Relaxed structures from a DFT study of these cases:
- a 2-atom Sn cluster on Si(100)-(2×1), with one H on each dimer atom
- a single Sn adatom on Si(100)-(2×1), with one H on each dimer atom
- a 3-atom Sn cluster on Si(100)-(2×1), with one H on each dimer atom
- a 4-atom Sn cluster on Si(100)-(2×1), with one H on each dimer atom
- a 5-atom Sn cluster on Si(100)-(2×1), with one H on each dimer atom
- a 6-atom Sn cluster on Si(100)-(2×1), with one H on each dimer atom

They can include metastable forms and reference structures, such as a clean host or a free molecule. Learned potentials proposed many of the starting structures, and made any amorphous part.

A slab (H24Si56Sn3), relaxed in r2SCAN+rVV10 with the first 32 atoms held:
83
Lattice="10.8715 0 0 0 10.8715 0 0 0 28.8" pbc="T T F"
H 0.804 0.807 2.006
H 6.238 0.805 2
H 1.911 1.913 2.006
H 7.349 1.916 2
H 3.522 3.525 2.006
H 8.956 3.523 2
H 4.629 4.631 2.006
H 10.066 4.633 2
H 0.802 6.241 2
H 6.24 6.243 2.006
H 7.347 7.349 2.006
H 1.913 7.351 2
H 3.52 8.959 2
H 8.958 8.961 2.006
H 4.631 10.069 2
H 10.064 10.067 2.006
Si -0.001 0.001 2.928
Si 5.434 0.001 2.928
Si 2.716 2.719 2.928
Si 8.152 2.719 2.928
Si -0.001 5.437 2.928
Si 5.434 5.437 2.928
Si 2.716 8.155 2.928
Si 8.152 8.155 2.928
Si 4.076 1.36 4.287
Si 9.511 1.36 4.287
Si 1.358 4.078 4.287
Si 6.793 4.078 4.287
Si 4.076 6.796 4.287
Si 9.511 6.796 4.287
Si 1.358 9.514 4.287
Si 6.793 9.514 4.287
Si 5.456 2.699 5.649
Si 10.848 2.741 5.649
Si 8.176 5.413 5.645
Si 0.022 8.133 5.648
Si 5.412 8.177 5.649
Si 2.739 10.848 5.646
Si 8.129 0.025 5.65
Si 2.695 5.46 5.65
Si 1.357 1.355 6.92
Si 4.076 4.08 6.927
Si 6.798 6.796 6.921
Si 9.514 9.515 6.923
Si 6.791 1.363 7.089
Si 9.507 4.078 7.087
Si 1.356 6.797 7.088
Si 4.072 9.512 7.088
Si 0 0 8.248
Si 2.716 2.712 8.238
Si 5.442 5.438 8.245
Si 8.157 8.153 8.24
Si 5.43 0.003 8.489
Si 8.15 2.722 8.499
Si 10.862 5.441 8.49
Si 2.711 8.157 8.498
Si 9.582 1.287 9.737
Si 3.996 1.429 9.737
Si 1.417 3.996 9.714
Si 6.719 4.156 9.747
Si 4.151 6.725 9.731
Si 9.434 6.87 9.743
Si 6.867 9.443 9.719
Si 1.28 9.586 9.747
Si 3.209 4.912 10.924
Si 5.944 7.659 10.949
Si 2.207 0.507 10.968
Si 0.503 2.216 10.96
Si 4.925 3.218 10.961
Si 7.644 5.948 10.973
Si 10.355 8.664 10.967
Si 8.65 10.368 10.955
H 5.573 8.082 12.341
H 8.261 10.746 12.348
H 2.588 0.132 12.364
H 0.128 2.611 12.352
H 5.283 2.851 12.363
H 8.021 5.577 12.37
H 10.724 8.291 12.367
Sn 2.571 5.895 13.221
H 4.657 5.674 13.362
Sn 4.922 6.778 14.84
Sn 2.152 7.516 15.304

A slab (H24Si56Sn3), relaxed in r2SCAN+rVV10 with the first 32 atoms held:
83
Lattice="10.8715 0 0 0 10.8715 0 0 0 28.8" pbc="T T F"
H 0.804 0.807 2.006
H 6.238 0.805 2
H 1.911 1.913 2.006
H 7.349 1.916 2
H 3.522 3.525 2.006
H 8.956 3.523 2
H 4.629 4.631 2.006
H 10.066 4.633 2
H 0.802 6.241 2
H 6.24 6.243 2.006
H 7.347 7.349 2.006
H 1.913 7.351 2
H 3.52 8.959 2
H 8.958 8.961 2.006
H 4.631 10.069 2
H 10.064 10.067 2.006
Si -0.001 0.001 2.928
Si 5.434 0.001 2.928
Si 2.716 2.719 2.928
Si 8.152 2.719 2.928
Si -0.001 5.437 2.928
Si 5.434 5.437 2.928
Si 2.716 8.155 2.928
Si 8.152 8.155 2.928
Si 4.076 1.36 4.287
Si 9.511 1.36 4.287
Si 1.358 4.078 4.287
Si 6.793 4.078 4.287
Si 4.076 6.796 4.287
Si 9.511 6.796 4.287
Si 1.358 9.514 4.287
Si 6.793 9.514 4.287
Si 8.129 0.026 5.644
Si 5.457 2.697 5.648
Si 10.847 2.741 5.646
Si 8.175 5.414 5.648
Si 2.694 5.46 5.644
Si 0.022 8.133 5.647
Si 5.413 8.175 5.647
Si 2.74 10.849 5.649
Si 1.355 1.359 6.92
Si 4.072 4.078 6.918
Si 6.793 6.793 6.924
Si 9.512 9.519 6.917
Si 6.796 1.362 7.085
Si 9.512 4.076 7.086
Si 1.362 6.796 7.084
Si 4.077 9.51 7.087
Si 10.869 0.002 8.243
Si 2.712 2.721 8.235
Si 5.428 5.436 8.24
Si 8.152 8.162 8.232
Si 5.438 0 8.486
Si 8.157 2.717 8.493
Si 0.007 5.433 8.485
Si 2.719 8.152 8.495
Si 9.589 1.286 9.74
Si 4 1.432 9.715
Si 1.435 4.002 9.737
Si 6.717 4.147 9.726
Si 4.151 6.716 9.741
Si 9.451 6.878 9.708
Si 6.873 9.444 9.73
Si 1.285 9.588 9.733
Si 2.217 0.507 10.95
Si 4.925 3.215 10.944
Si 7.659 5.961 10.918
Si 0.511 2.211 10.961
Si 3.225 4.925 10.967
Si 5.943 7.656 10.954
Si 10.365 8.659 10.953
Si 8.661 10.366 10.96
H 2.607 0.128 12.341
H 5.298 2.791 12.334
H 10.739 8.262 12.345
H 0.139 2.584 12.359
H 2.845 5.297 12.362
H 5.584 8.025 12.355
H 8.28 10.742 12.355
Sn 8.282 5.027 13.238
H 6.181 5.235 13.314
Sn 5.896 4.17 14.818
Sn 8.659 3.489 15.398

A slab (H24Si56Sn3), relaxed in r2SCAN+rVV10 with the first 32 atoms held:
83
Lattice="10.8715 0 0 0 10.8715 0 0 0 28.8" pbc="T T F"
H 0.804 0.807 2.006
H 6.238 0.805 2
H 1.911 1.913 2.006
H 7.349 1.916 2
H 3.522 3.525 2.006
H 8.956 3.523 2
H 4.629 4.631 2.006
H 10.066 4.633 2
H 0.802 6.241 2
H 6.24 6.243 2.006
H 7.347 7.349 2.006
H 1.913 7.351 2
H 3.52 8.959 2
H 8.958 8.961 2.006
H 4.631 10.069 2
H 10.064 10.067 2.006
Si -0.001 0.001 2.928
Si 5.434 0.001 2.928
Si 2.716 2.719 2.928
Si 8.152 2.719 2.928
Si -0.001 5.437 2.928
Si 5.434 5.437 2.928
Si 2.716 8.155 2.928
Si 8.152 8.155 2.928
Si 4.076 1.36 4.287
Si 9.511 1.36 4.287
Si 1.358 4.078 4.287
Si 6.793 4.078 4.287
Si 4.076 6.796 4.287
Si 9.511 6.796 4.287
Si 1.358 9.514 4.287
Si 6.793 9.514 4.287
Si 8.127 0.024 5.642
Si 5.457 2.696 5.643
Si 10.85 2.741 5.645
Si 8.177 5.413 5.645
Si 2.693 5.46 5.64
Si 0.021 8.132 5.644
Si 5.413 8.177 5.643
Si 2.74 10.849 5.646
Si 1.361 1.361 6.919
Si 4.077 4.083 6.911
Si 6.795 6.798 6.915
Si 9.507 9.513 6.911
Si 6.792 1.359 7.081
Si 9.515 4.077 7.083
Si 1.357 6.793 7.08
Si 4.077 9.513 7.082
Si 2.722 2.725 8.23
Si 5.434 5.441 8.226
Si 8.153 8.156 8.233
Si 10.867 10.87 8.223
Si 8.154 2.716 8.478
Si 0.002 5.436 8.488
Si 2.722 8.145 8.479
Si 5.439 10.868 8.485
Si 9.584 1.28 9.717
Si 4.009 1.439 9.715
Si 1.443 4.005 9.727
Si 6.72 4.155 9.706
Si 4.154 6.717 9.726
Si 9.435 6.87 9.723
Si 6.87 9.436 9.727
Si 1.273 9.569 9.702
Si 2.193 0.492 10.898
Si 0.503 2.208 10.929
Si 4.941 3.227 10.938
Si 7.645 5.937 10.94
Si 5.942 7.645 10.948
Si 10.363 8.66 10.944
Si 8.659 10.366 10.946
Si 3.232 4.929 10.956
H 0.142 2.562 12.332
H 5.368 2.852 12.324
H 2.857 5.314 12.348
H 8.026 5.547 12.329
H 5.562 8.027 12.341
H 10.76 8.287 12.335
H 8.281 10.75 12.338
H 2.932 1.994 13.246
Sn 3.057 10.786 13.258
Sn 3.827 2.32 14.853
Sn 4.406 10.434 15.538

A slab (H24Si56Sn3, net moment 2 μB), relaxed in r2SCAN+rVV10 with the first 32 atoms held:
83
Lattice="10.8715 0 0 0 10.8715 0 0 0 28.8" pbc="T T F"
H 0.804 0.807 2.006
H 6.238 0.805 2
H 1.911 1.913 2.006
H 7.349 1.916 2
H 3.522 3.525 2.006
H 8.956 3.523 2
H 4.629 4.631 2.006
H 10.066 4.633 2
H 0.802 6.241 2
H 6.24 6.243 2.006
H 7.347 7.349 2.006
H 1.913 7.351 2
H 3.52 8.959 2
H 8.958 8.961 2.006
H 4.631 10.069 2
H 10.064 10.067 2.006
Si -0.001 0.001 2.928
Si 5.434 0.001 2.928
Si 2.716 2.719 2.928
Si 8.152 2.719 2.928
Si -0.001 5.437 2.928
Si 5.434 5.437 2.928
Si 2.716 8.155 2.928
Si 8.152 8.155 2.928
Si 4.076 1.36 4.287
Si 9.511 1.36 4.287
Si 1.358 4.078 4.287
Si 6.793 4.078 4.287
Si 4.076 6.796 4.287
Si 9.511 6.796 4.287
Si 1.358 9.514 4.287
Si 6.793 9.514 4.287
Si 8.13 0.024 5.644
Si 5.457 2.697 5.644
Si 10.847 2.742 5.643
Si 8.175 5.414 5.643
Si 2.694 5.461 5.644
Si 0.023 8.132 5.644
Si 5.41 8.178 5.643
Si 2.74 10.849 5.643
Si 1.357 1.358 6.916
Si 4.076 4.08 6.919
Si 6.792 6.795 6.917
Si 9.513 9.514 6.919
Si 6.794 1.361 7.083
Si 9.513 4.08 7.082
Si 1.358 6.797 7.086
Si 4.072 9.51 7.084
Si 0.001 0 8.236
Si 2.716 2.718 8.23
Si 5.434 5.439 8.237
Si 8.152 8.154 8.23
Si 8.155 2.722 8.481
Si -0.001 5.438 8.486
Si 2.715 8.154 8.491
Si 5.432 10.87 8.478
Si 9.589 1.289 9.723
Si 3.999 1.433 9.717
Si 1.433 3.998 9.724
Si 6.722 4.155 9.723
Si 4.151 6.72 9.735
Si 9.432 6.871 9.725
Si 6.866 9.438 9.717
Si 1.282 9.59 9.734
Si 2.211 0.514 10.943
Si 0.505 2.213 10.948
Si 4.938 3.214 10.936
Si 3.235 4.911 10.933
Si 7.646 5.944 10.948
Si 5.947 7.65 10.943
Si 10.345 8.674 10.934
Si 8.648 10.376 10.936
H 2.596 0.144 12.34
H 0.131 2.59 12.343
H 5.307 2.84 12.333
H 2.865 5.261 12.34
H 8.023 5.569 12.343
H 5.578 8.035 12.34
H 10.696 8.306 12.341
H 8.273 10.746 12.332
Sn 1.264 6.705 14.346
Sn 3.967 7.372 14.92
Sn 1.991 9.39 14.928

A slab (H24Si56Sn3, net moment 2 μB), relaxed in r2SCAN+rVV10 with the first 32 atoms held:
83
Lattice="10.8715 0 0 0 10.8715 0 0 0 28.8" pbc="T T F"
H 0.804 0.807 2.006
H 6.238 0.805 2
H 1.911 1.913 2.006
H 7.349 1.916 2
H 3.522 3.525 2.006
H 8.956 3.523 2
H 4.629 4.631 2.006
H 10.066 4.633 2
H 0.802 6.241 2
H 6.24 6.243 2.006
H 7.347 7.349 2.006
H 1.913 7.351 2
H 3.52 8.959 2
H 8.958 8.961 2.006
H 4.631 10.069 2
H 10.064 10.067 2.006
Si -0.001 0.001 2.928
Si 5.434 0.001 2.928
Si 2.716 2.719 2.928
Si 8.152 2.719 2.928
Si -0.001 5.437 2.928
Si 5.434 5.437 2.928
Si 2.716 8.155 2.928
Si 8.152 8.155 2.928
Si 4.076 1.36 4.287
Si 9.511 1.36 4.287
Si 1.358 4.078 4.287
Si 6.793 4.078 4.287
Si 4.076 6.796 4.287
Si 9.511 6.796 4.287
Si 1.358 9.514 4.287
Si 6.793 9.514 4.287
Si 8.13 0.024 5.644
Si 5.457 2.697 5.644
Si 10.847 2.742 5.643
Si 8.174 5.414 5.643
Si 2.694 5.461 5.644
Si 0.023 8.132 5.643
Si 5.411 8.178 5.644
Si 2.74 10.848 5.643
Si 1.357 1.358 6.915
Si 4.077 4.08 6.919
Si 6.792 6.795 6.919
Si 9.514 9.514 6.917
Si 6.794 1.362 7.083
Si 9.511 4.079 7.083
Si 1.359 6.797 7.086
Si 4.073 9.511 7.084
Si 0 0.001 8.234
Si 2.717 2.716 8.228
Si 5.432 5.44 8.24
Si 8.155 8.153 8.229
Si 5.433 0.001 8.479
Si 8.153 2.722 8.483
Si 10.87 5.438 8.484
Si 2.716 8.153 8.491
Si 9.588 1.287 9.723
Si 3.999 1.434 9.721
Si 1.432 3.997 9.717
Si 6.72 4.156 9.727
Si 4.149 6.721 9.74
Si 9.434 6.872 9.726
Si 6.87 9.439 9.714
Si 1.282 9.59 9.73
Si 2.208 0.513 10.942
Si 0.505 2.214 10.944
Si 4.933 3.218 10.941
Si 3.226 4.912 10.935
Si 7.647 5.944 10.949
Si 5.951 7.652 10.939
Si 10.352 8.671 10.937
Si 8.652 10.372 10.938
H 2.587 0.141 12.341
H 0.132 2.594 12.339
H 5.302 2.843 12.338
H 2.839 5.258 12.337
H 8.022 5.573 12.345
H 5.591 8.048 12.335
H 10.716 8.302 12.341
H 8.273 10.743 12.333
Sn 1.329 6.985 14.537
Sn 4.157 6.979 14.778
Sn 2.72 9.412 14.998

A slab (H24Si56Sn3), relaxed in r2SCAN+rVV10 with the first 32 atoms held:
83
Lattice="10.8715 0 0 0 10.8715 0 0 0 28.8" pbc="T T F"
H 0.804 0.807 2.006
H 6.238 0.805 2
H 1.911 1.913 2.006
H 7.349 1.916 2
H 3.522 3.525 2.006
H 8.956 3.523 2
H 4.629 4.631 2.006
H 10.066 4.633 2
H 0.802 6.241 2
H 6.24 6.243 2.006
H 7.347 7.349 2.006
H 1.913 7.351 2
H 3.52 8.959 2
H 8.958 8.961 2.006
H 4.631 10.069 2
H 10.064 10.067 2.006
Si -0.001 0.001 2.928
Si 5.434 0.001 2.928
Si 2.716 2.719 2.928
Si 8.152 2.719 2.928
Si -0.001 5.437 2.928
Si 5.434 5.437 2.928
Si 2.716 8.155 2.928
Si 8.152 8.155 2.928
Si 4.076 1.36 4.287
Si 9.511 1.36 4.287
Si 1.358 4.078 4.287
Si 6.793 4.078 4.287
Si 4.076 6.796 4.287
Si 9.511 6.796 4.287
Si 1.358 9.514 4.287
Si 6.793 9.514 4.287
Si 8.126 0.026 5.643
Si 5.455 2.699 5.644
Si 10.846 2.742 5.645
Si 8.169 5.414 5.644
Si 2.698 5.46 5.644
Si 0.029 8.133 5.638
Si 5.41 8.178 5.648
Si 2.739 10.847 5.644
Si 1.359 1.358 6.918
Si 4.078 4.081 6.926
Si 6.789 6.794 6.925
Si 9.52 9.516 6.904
Si 6.78 1.355 7.083
Si 9.503 4.077 7.081
Si 1.37 6.805 7.08
Si 4.075 9.515 7.091
Si 10.866 0.003 8.233
Si 2.725 2.709 8.233
Si 8.169 8.154 8.215
Si 5.427 5.444 8.258
Si 5.423 0.002 8.498
Si 8.134 2.716 8.478
Si 0.005 5.445 8.456
Si 2.717 8.166 8.503
Si 9.562 1.28 9.713
Si 1.424 4.007 9.686
Si 6.706 4.142 9.738
Si 9.458 6.873 9.704
Si 6.884 9.437 9.702
Si 1.273 9.597 9.738
Si 3.993 1.434 9.759
Si 4.133 6.723 9.768
Si 2.151 0.554 10.933
Si 0.458 2.253 10.913
Si 3.193 4.914 10.949
Si 7.69 5.92 10.922
Si 5.998 7.623 10.9
Si 8.655 10.358 10.946
Si 4.914 3.229 10.976
Si 10.362 8.657 10.951
H 0.092 2.639 12.308
H 2.736 5.269 12.33
H 8.054 5.593 12.332
H 10.737 8.273 12.344
H 8.26 10.733 12.337
H 2.433 0.222 12.368
H 5.286 2.857 12.373
H 5.905 8.067 12.421
Sn 4.697 9.816 12.927
Sn 4.795 6.739 13.767
Sn 3.367 8.7 15.058

A slab (H24Si56Sn3), relaxed in r2SCAN+rVV10 with the first 32 atoms held:
83
Lattice="10.8715 0 0 0 10.8715 0 0 0 28.8" pbc="T T F"
H 0.804 0.807 2.006
H 6.238 0.805 2
H 1.911 1.913 2.006
H 7.349 1.916 2
H 3.522 3.525 2.006
H 8.956 3.523 2
H 4.629 4.631 2.006
H 10.066 4.633 2
H 0.802 6.241 2
H 6.24 6.243 2.006
H 7.347 7.349 2.006
H 1.913 7.351 2
H 3.52 8.959 2
H 8.958 8.961 2.006
H 4.631 10.069 2
H 10.064 10.067 2.006
Si -0.001 0.001 2.928
Si 5.434 0.001 2.928
Si 2.716 2.719 2.928
Si 8.152 2.719 2.928
Si -0.001 5.437 2.928
Si 5.434 5.437 2.928
Si 2.716 8.155 2.928
Si 8.152 8.155 2.928
Si 4.076 1.36 4.287
Si 9.511 1.36 4.287
Si 1.358 4.078 4.287
Si 6.793 4.078 4.287
Si 4.076 6.796 4.287
Si 9.511 6.796 4.287
Si 1.358 9.514 4.287
Si 6.793 9.514 4.287
Si 8.121 0.032 5.637
Si 5.453 2.701 5.642
Si 10.855 2.737 5.645
Si 8.173 5.413 5.646
Si 2.699 5.455 5.645
Si 0.019 8.135 5.64
Si 5.417 8.17 5.645
Si 2.74 10.852 5.646
Si 1.367 1.363 6.935
Si 4.079 4.074 6.937
Si 6.791 6.786 6.935
Si 9.502 9.523 6.903
Si 6.786 1.368 7.077
Si 9.508 4.065 7.075
Si 1.359 6.795 7.072
Si 4.088 9.517 7.076
Si 10.85 0.012 8.224
Si 8.142 8.175 8.225
Si 2.729 2.72 8.27
Si 5.433 5.425 8.27
Si 5.435 0.013 8.482
Si 8.14 2.719 8.482
Si 10.869 5.431 8.461
Si 2.723 8.156 8.461
Si 9.561 1.282 9.738
Si 1.418 4.006 9.728
Si 4.148 6.736 9.728
Si 9.445 6.881 9.681
Si 6.872 9.464 9.738
Si 1.273 9.58 9.681
Si 4.013 1.42 9.786
Si 6.734 4.141 9.786
Si 2.137 0.509 10.909
Si 0.469 2.225 10.936
Si 7.644 6.017 10.909
Si 5.928 7.685 10.936
Si 10.395 8.631 10.914
Si 3.156 4.998 10.978
Si 8.7 10.325 10.953
Si 4.855 3.298 11.113
H 6.851 1.303 11.53
H 2.424 0.12 12.325
H 0.128 2.586 12.345
H 2.711 5.442 12.328
H 8.033 5.729 12.325
H 5.567 8.026 12.345
H 10.79 8.236 12.3
Sn 5.21 0.708 12.419
Sn 7.445 2.944 12.42
H 8.401 10.625 12.389
Sn 4.947 3.206 13.85

A slab (H24Si56Sn3, net moment 2 μB), relaxed in PBEsol with the first 32 atoms held:
83
Lattice="10.8715 0 0 0 10.8715 0 0 0 28.8" pbc="T T F"
H 0.804 0.807 2.006
H 6.238 0.805 2
H 1.911 1.913 2.006
H 7.349 1.916 2
H 3.522 3.525 2.006
H 8.956 3.523 2
H 4.629 4.631 2.006
H 10.066 4.633 2
H 0.802 6.241 2
H 6.24 6.243 2.006
H 7.347 7.349 2.006
H 1.913 7.351 2
H 3.52 8.959 2
H 8.958 8.961 2.006
H 4.631 10.069 2
H 10.064 10.067 2.006
Si -0.001 0.001 2.928
Si 5.434 0.001 2.928
Si 2.716 2.719 2.928
Si 8.152 2.719 2.928
Si -0.001 5.437 2.928
Si 5.434 5.437 2.928
Si 2.716 8.155 2.928
Si 8.152 8.155 2.928
Si 4.076 1.36 4.287
Si 9.511 1.36 4.287
Si 1.358 4.078 4.287
Si 6.793 4.078 4.287
Si 4.076 6.796 4.287
Si 9.511 6.796 4.287
Si 1.358 9.514 4.287
Si 6.793 9.514 4.287
Si 8.128 0.025 5.64
Si 5.458 2.695 5.641
Si 10.846 2.743 5.64
Si 8.176 5.413 5.64
Si 2.692 5.461 5.64
Si 0.023 8.131 5.64
Si 5.41 8.179 5.64
Si 2.741 10.848 5.64
Si 1.357 1.359 6.91
Si 4.075 4.078 6.912
Si 6.792 6.795 6.911
Si 9.512 9.514 6.911
Si 6.792 1.359 7.077
Si 9.512 4.079 7.076
Si 1.358 6.797 7.079
Si 4.073 9.511 7.079
Si 0 -0.001 8.226
Si 2.716 2.718 8.225
Si 5.432 5.439 8.226
Si 8.152 8.154 8.225
Si 8.152 2.719 8.469
Si -0.001 5.437 8.472
Si 2.716 8.154 8.478
Si 5.432 10.87 8.472
Si 9.586 1.286 9.706
Si 4 1.434 9.71
Si 1.431 4.002 9.71
Si 6.719 4.153 9.706
Si 4.148 6.72 9.717
Si 9.436 6.87 9.71
Si 6.867 9.438 9.709
Si 1.282 9.587 9.716
Si 2.198 0.519 10.916
Si 0.503 2.213 10.921
Si 4.931 3.223 10.919
Si 3.233 4.914 10.917
Si 7.646 5.941 10.921
Si 5.953 7.637 10.915
Si 10.348 8.671 10.916
Si 8.656 10.37 10.919
H 2.554 0.14 12.346
H 0.131 2.585 12.331
H 5.304 2.852 12.329
H 2.853 5.295 12.339
H 8.018 5.569 12.332
H 5.574 7.993 12.345
H 10.729 8.292 12.339
H 8.285 10.742 12.329
Sn 1.664 7.117 13.969
Sn 4.346 7.774 14.642
Sn 2.368 9.785 14.652

A slab (H24Si56Sn3, net moment 2 μB), relaxed in rev-vdW-DF2 with the first 32 atoms held:
83
Lattice="10.8715 0 0 0 10.8715 0 0 0 28.8" pbc="T T F"
H 0.804 0.807 2.006
H 6.238 0.805 2
H 1.911 1.913 2.006
H 7.349 1.916 2
H 3.522 3.525 2.006
H 8.956 3.523 2
H 4.629 4.631 2.006
H 10.066 4.633 2
H 0.802 6.241 2
H 6.24 6.243 2.006
H 7.347 7.349 2.006
H 1.913 7.351 2
H 3.52 8.959 2
H 8.958 8.961 2.006
H 4.631 10.069 2
H 10.064 10.067 2.006
Si -0.001 0.001 2.928
Si 5.434 0.001 2.928
Si 2.716 2.719 2.928
Si 8.152 2.719 2.928
Si -0.001 5.437 2.928
Si 5.434 5.437 2.928
Si 2.716 8.155 2.928
Si 8.152 8.155 2.928
Si 4.076 1.36 4.287
Si 9.511 1.36 4.287
Si 1.358 4.078 4.287
Si 6.793 4.078 4.287
Si 4.076 6.796 4.287
Si 9.511 6.796 4.287
Si 1.358 9.514 4.287
Si 6.793 9.514 4.287
Si 8.13 0.024 5.654
Si 5.457 2.697 5.654
Si 10.848 2.742 5.653
Si 8.175 5.415 5.653
Si 2.695 5.46 5.654
Si 0.022 8.133 5.654
Si 5.411 8.177 5.653
Si 2.739 10.849 5.653
Si 1.357 1.358 6.937
Si 4.076 4.079 6.94
Si 6.792 6.795 6.937
Si 9.513 9.514 6.939
Si 6.794 1.361 7.1
Si 9.513 4.079 7.099
Si 1.358 6.797 7.102
Si 4.072 9.511 7.1
Si 0.001 0.001 8.266
Si 2.716 2.718 8.26
Si 5.434 5.439 8.266
Si 8.151 8.154 8.26
Si 8.155 2.721 8.506
Si -0.001 5.438 8.509
Si 2.715 8.154 8.516
Si 5.432 10.87 8.503
Si 9.587 1.29 9.76
Si 4.001 1.431 9.755
Si 1.431 4.001 9.76
Si 6.723 4.154 9.76
Si 4.15 6.721 9.77
Si 9.434 6.87 9.76
Si 6.865 9.44 9.755
Si 1.283 9.588 9.769
Si 2.212 0.511 10.989
Si 0.502 2.217 10.994
Si 4.94 3.212 10.984
Si 3.231 4.915 10.98
Si 7.65 5.94 10.994
Si 5.945 7.651 10.988
Si 10.348 8.67 10.98
Si 8.646 10.378 10.984
H 2.599 0.133 12.395
H 0.121 2.601 12.397
H 5.317 2.831 12.389
H 2.851 5.279 12.393
H 8.035 5.56 12.397
H 5.567 8.038 12.395
H 10.713 8.29 12.393
H 8.264 10.755 12.389
Sn 1.325 6.77 14.397
Sn 4.054 7.445 14.992
Sn 2.052 9.484 15.001

A slab (H24Si56Sn3), relaxed in PBEsol with the first 32 atoms held:
83
Lattice="10.8715 0 0 0 10.8715 0 0 0 28.8" pbc="T T F"
H 0.804 0.807 2.006
H 6.238 0.805 2
H 1.911 1.913 2.006
H 7.349 1.916 2
H 3.522 3.525 2.006
H 8.956 3.523 2
H 4.629 4.631 2.006
H 10.066 4.633 2
H 0.802 6.241 2
H 6.24 6.243 2.006
H 7.347 7.349 2.006
H 1.913 7.351 2
H 3.52 8.959 2
H 8.958 8.961 2.006
H 4.631 10.069 2
H 10.064 10.067 2.006
Si -0.001 0.001 2.928
Si 5.434 0.001 2.928
Si 2.716 2.719 2.928
Si 8.152 2.719 2.928
Si -0.001 5.437 2.928
Si 5.434 5.437 2.928
Si 2.716 8.155 2.928
Si 8.152 8.155 2.928
Si 4.076 1.36 4.287
Si 9.511 1.36 4.287
Si 1.358 4.078 4.287
Si 6.793 4.078 4.287
Si 4.076 6.796 4.287
Si 9.511 6.796 4.287
Si 1.358 9.514 4.287
Si 6.793 9.514 4.287
Si 8.126 0.026 5.639
Si 5.457 2.697 5.639
Si 10.846 2.744 5.642
Si 8.169 5.414 5.641
Si 2.698 5.459 5.64
Si 0.031 8.13 5.633
Si 5.409 8.179 5.644
Si 2.739 10.848 5.641
Si 1.361 1.362 6.914
Si 4.077 4.077 6.918
Si 6.788 6.795 6.919
Si 9.522 9.516 6.894
Si 6.782 1.357 7.077
Si 9.503 4.078 7.076
Si 1.369 6.801 7.072
Si 4.074 9.517 7.082
Si 10.865 0.005 8.223
Si 2.731 2.706 8.232
Si 5.424 5.443 8.246
Si 8.171 8.155 8.203
Si 0.004 5.444 8.449
Si 5.422 0.006 8.484
Si 8.135 2.718 8.47
Si 2.713 8.166 8.485
Si 9.563 1.28 9.702
Si 1.425 4.006 9.678
Si 6.704 4.146 9.723
Si 4.129 6.727 9.745
Si 9.455 6.874 9.693
Si 6.883 9.444 9.678
Si 1.271 9.594 9.718
Si 3.999 1.43 9.756
Si 2.154 0.544 10.911
Si 0.467 2.244 10.899
Si 3.205 4.916 10.93
Si 7.673 5.935 10.9
Si 5.991 7.633 10.867
Si 10.354 8.664 10.927
Si 8.653 10.355 10.923
Si 4.916 3.236 10.962
H 0.103 2.624 12.309
H 2.756 5.287 12.33
H 8.018 5.615 12.331
H 10.733 8.287 12.334
H 8.247 10.725 12.325
H 2.443 0.187 12.362
H 5.289 2.87 12.373
H 5.975 8.115 12.418
Sn 4.624 9.801 12.687
Sn 4.71 6.717 13.501
Sn 3.253 8.67 14.807

A slab (H24Si56Sn3), relaxed in rev-vdW-DF2 with the first 32 atoms held:
83
Lattice="10.8715 0 0 0 10.8715 0 0 0 28.8" pbc="T T F"
H 0.804 0.807 2.006
H 6.238 0.805 2
H 1.911 1.913 2.006
H 7.349 1.916 2
H 3.522 3.525 2.006
H 8.956 3.523 2
H 4.629 4.631 2.006
H 10.066 4.633 2
H 0.802 6.241 2
H 6.24 6.243 2.006
H 7.347 7.349 2.006
H 1.913 7.351 2
H 3.52 8.959 2
H 8.958 8.961 2.006
H 4.631 10.069 2
H 10.064 10.067 2.006
Si -0.001 0.001 2.928
Si 5.434 0.001 2.928
Si 2.716 2.719 2.928
Si 8.152 2.719 2.928
Si -0.001 5.437 2.928
Si 5.434 5.437 2.928
Si 2.716 8.155 2.928
Si 8.152 8.155 2.928
Si 4.076 1.36 4.287
Si 9.511 1.36 4.287
Si 1.358 4.078 4.287
Si 6.793 4.078 4.287
Si 4.076 6.796 4.287
Si 9.511 6.796 4.287
Si 1.358 9.514 4.287
Si 6.793 9.514 4.287
Si 0.028 8.133 5.647
Si 8.127 0.025 5.652
Si 5.454 2.7 5.654
Si 10.847 2.741 5.654
Si 8.168 5.415 5.654
Si 2.7 5.459 5.654
Si 5.412 8.177 5.658
Si 2.739 10.847 5.654
Si 1.36 1.358 6.938
Si 4.078 4.081 6.947
Si 6.789 6.794 6.947
Si 9.519 9.516 6.924
Si 6.78 1.355 7.099
Si 9.503 4.077 7.097
Si 1.37 6.804 7.095
Si 4.075 9.514 7.107
Si 8.169 8.154 8.246
Si 10.865 0.003 8.26
Si 2.727 2.707 8.262
Si 5.426 5.446 8.289
Si 5.424 0.001 8.523
Si 8.134 2.715 8.502
Si 0.006 5.444 8.48
Si 2.718 8.165 8.525
Si 9.562 1.282 9.748
Si 1.424 4.008 9.72
Si 9.461 6.871 9.741
Si 6.884 9.438 9.741
Si 3.994 1.431 9.795
Si 6.708 4.14 9.774
Si 4.131 6.726 9.806
Si 1.273 9.596 9.771
Si 2.152 0.549 10.978
Si 0.457 2.256 10.958
Si 4.917 3.226 11.021
Si 3.191 4.916 10.995
Si 7.694 5.917 10.967
Si 5.997 7.624 10.952
Si 10.366 8.654 10.996
Si 8.655 10.36 10.992
H 2.445 0.204 12.418
H 0.084 2.647 12.361
H 5.295 2.848 12.426
H 2.729 5.275 12.383
H 8.063 5.582 12.385
H 10.75 8.265 12.397
H 8.255 10.744 12.39
H 5.921 8.067 12.486
Sn 4.758 9.859 13.02
Sn 4.784 6.734 13.841
Sn 3.388 8.737 15.166
